Calculated properties

| crystal | case | method | remark | (+1/0) charge transition level above the VBM of Si₀.₇₅Ge₀.₂₅ [eV] | distance below the Si₀.₇₅Ge₀.₂₅ CBM of the Fermi level at which charge states +1 and 0 have equal formation energy [eV] | thermodynamic charge-state transition energy (+1/0) measured from the valence band top of amorphous SiO₂ [eV] | depth of the (+1/0) defect level below the conduction band edge of amorphous SiO₂ [eV] | (0/-1) charge transition level above the VBM of Si₀.₇₅Ge₀.₂₅ [eV] | distance below the Si₀.₇₅Ge₀.₂₅ CBM of the Fermi level at which charge states 0 and -1 have equal formation energy [eV] |
|---|---|---|---|---|---|---|---|---|---|
| H_i near the SiO₂/Si₀.₇₅Ge₀.₂₅(110) interface, Si₀.₇₅Ge₀.₂₅ strained to Si | 9.5 Å into Si₀.₇₅Ge₀.₂₅ from interface 2, Si coordination 2 (charge +1) and 1 (charge -1) | HSE06 | one site in one model; a metastable level; this method missed its lab check | 0.74 | 0.15 | 4.59 | 2.88 | 0.21 | 0.69 |